| Compound | Symmetry | Theory | Result |
|---|---|---|---|
| Ca2Zn3In | Cm | r2SCAN | width of hyperbolic range 0.00 eV; mean interband ε2 from 800 to 2500 nm 38 |
| AgCm2Cl8 | C2/m, no. 12 | r²SCAN+rVV10 shifted to the HSE06 gap | refractive index at long wavelengths 2.25; electronic permittivity 5.06; refractive index at 589 nm 2.20; birefringence at long wavelengths 0.524; birefringence at 589 nm 0.673; onset of direct absorption at 1 per μm 1.63 eV |
| Li2Ti2Ir2GaSi | P-4m2, no. 115 | r2SCAN | mean interband ε2 from 800 to 2500 nm 1.8 |
| Ca5Ga2Sn5 | C2/m, no. 12 | r2SCAN | unscreened plasma energy of free electrons 3.12 eV; least unscreened plasma energy over polarisations 2.41 eV; lowest plasmon 12.72 eV; plasmonic quality −ε1/ε2 at 633 nm 0.03; sunlight absorbed by an opaque piece 42 %; daylight through a 10 nm film 26 % |
| CeNH | F-43m | r2SCAN | nearest neighbours (Ce–H) 2.35 Å; nearest neighbours (Ce–N) 2.35 Å |
| RbNaTcF6 | P-31c, no. 163 | r2SCAN | formation energy -2.81 eV/atom |
| LaNbPO | P4/nmm, no. 129 | r2SCAN | electrons per atom (filled shells, P 3p) 3.7; band centre from the Fermi level (filled shells, P 3p) -3.27 eV; electrons per atom (filled shells, O 2p) 4.6; band centre from the Fermi level (filled shells, O 2p) -3.73 eV |
| K3H2I | P-3m1, no. 164 | r²SCAN+rVV10 | computed band gap 3.95 eV |
| Mo2Rh5Ir | Amm2, no. 38 | r2SCAN | shear modulus 152 GPa; Young's modulus 392 GPa; Poisson ratio 0.29; density 13.3 g/cm³; hydrostatic bulk modulus 308 GPa; universal anisotropy index 0.07 |
| MnFe5Co6 | Immm, no. 71 | r2SCAN | magnetic moment 2.39 μB/atom |
| La3Pt4In2Ge2 | P-3m1, no. 164 | r2SCAN | shear modulus 28.4 GPa; Young's modulus 77.5 GPa; Poisson ratio 0.36; density 10.2 g/cm³; hydrostatic bulk modulus 89.6 GPa; universal anisotropy index 0.32 |
| Bi2Sn2S5 | P-3m1, no. 164 | HSE06 | computed least direct gap 0.81 eV; computed band gap with spin-orbit coupling 0.31 eV; computed least direct gap with spin-orbit coupling 0.49 eV |
| K2Tl3Cl5 | C2/m, no. 12 | r²SCAN+rVV10 | electron density of states mass 2.0 m_e; effective density of conduction states at 300 K 7e+19 per cm³; distance to the next conduction band 0.34 eV; hole mass 3.8 m_e; hole density of states mass 8.0 m_e; effective density of valence states at 300 K 5.7e+20 per cm³ |
| Na2(HPO3F)2·5H2O | C2/c | r²SCAN+rVV10 | nearest neighbours (H–O) 0.97 Å; nearest neighbours (P–O) 1.49 Å; nearest neighbours (P–F) 1.57 Å; nearest neighbours (Na–O) 2.35 Å |
| RhZrTe2 | P21/c | r²SCAN+rVV10 | mean Bader basin volume (Rh) 19.1 Å³; mean Bader basin volume (Zr) 14.3 Å³; mean Bader basin volume (Te) 34.2 Å³ |
| C12H10N4O6 | C2/c | r²SCAN+SOC | valence spin splitting 0.00 meV; valence spin splitting coefficient α 0.00 eV Å; conduction spin splitting 0.00 meV; conduction spin splitting coefficient α 0.00 eV Å |